Formula, Case, Method, Remark, "Minimum segregation energy over all sites, relative to the most stable bulk W site (negative if bound) [eV]"
B at the Σ3 (110) twist grain boundary in bcc W, 1.17 solute atoms per nm², GGA-PBEsol, the same calculation in r2SCAN missed its lab check, -1.58